First-principles data

Calculations on interstitial O at the coincidence interface of NiAl(110) with two sheets of graphene (one solute atom per 1.04 nm², matched at 9:20 surface cells, rotated by 30°, graphene strained by 0.8% and -1.2%) with r²SCAN+rVV10 (remark: not checked against measurements; an idealized interface, with no sites tried inside the graphene) yield a free surface segregation energy, bulk NiAl interstitial site → NiAl fracture surface (negative when surface-bound) of -2.65 eV.